Task: estimate the CCSD(T)//ωB97X-D3(BJ) result for the formation of the Mo(CO)3⁺/Br⁻ ion pair in electron collisions with free MoBr(CO)3 molecules (remark: not checked against measurements).
Answer: thermochemical reaction threshold ΔE(0 K) 7.85 eV